r2SCAN predicts that triclinic Cu5NbPd4 (P-1) has a mean Bader charge (Nb) of 1.38 e, a mean Bader charge (Pd) of -0.44 e and a mean Bader charge (Cu) of 0.07 e.
r2SCAN+U gives cubic AgCo4Cu3O12 (Im-3) a permittivity at 633 nm (ε1) of 11 and a permittivity at 633 nm (ε2) of 5.1.
r2SCAN+rVV10 gives triclinic Mo2RuTe4 (P1) a distance to the next valence band of 0.06 eV.
r2SCAN predicts that monoclinic F7K2Th (C2/c) has a volume of 15.5 Å³/atom.